Simulation summary

compound & symmetry & case & method & remark & result \\
\hline
TaVO5 & I4mm & - & DFT (PBE) & - & lattice parameter along the a axis 5.143 Å; lattice constant c 9.229 Å; theoretical density 4.243 g/cm^3; average nearest-neighbour interatomic distance 1.817 Å \\
Ag2 O4 Ti1 Zn1 & No. 164 & - & MACE-MPA-0 (machine-learned potential) & - & compression modulus 111 GPa \\
C4 Nb1 Zr3 & No. 221 & - & PW91 & - & V/N 12.5 Å³/atom \\
PbTiO2Se & P4/mmm & - & MACE-MPA-0 (machine-learned potential) & - & arithmetic mean of the Voigt and Reuss shear moduli 50.27 GPa; isotropic Young's modulus in the Voigt–Reuss–Hill (VRH) scheme 129.0 GPa; stiffness matrix element C11 219.7 GPa; stiffness matrix element C12 114.3 GPa; stiffness matrix element C13 27.33 GPa; stiffness matrix element C33 155.9 GPa \\
O6 Pb1 Sn2 Sr1 & No. 25 & - & r2SCAN meta-GGA & doubtful: it includes the strain energy of another functional's geometry & enthalpy of formation -2.03 eV atom⁻¹ \\
AlB2-type yttrium diboride & - & biaxially strained by -2% in the (0001) plane & r2SCAN meta-GGA & doubtful & ΔE vs. the undeformed cell 12.51 meV per atom \\
Co5 Nb1 Ta2 Ti2 & No. 123 & biaxially strained by +3% in the (110) plane & DFT (PBEsol) & doubtful & ΔE vs. the undeformed cell 10.62 meV per atom \\
Al4 Mo3 Ti3 & No. 38 & shear strain of +2.25% between the [001] and [100] directions & DFT (PBEsol) & - & electronic DOS in a window of about ±0.2 eV centered on the Fermi energy 0.434 states/eV per atom; ΔE vs. the undeformed cell 3.039 meV per atom; shearing stress 2.806 GPa \\